Calculations on ScMg2Ag (F-43m) with DFT (r2SCAN) yield a G of 33 GPa and a modulus of elasticity of 84 GPa. With RPBE, we obtain for triclinic Ba2Ru7O18 (010) (P-1) a RPBE ΔE_ads(*H) of -1.07 eV, a ΔE_CH3* (RPBE) of 0.38 eV and a RPBE adsorption energy difference ΔE_H − ΔE_CH3 of -1.45 eV.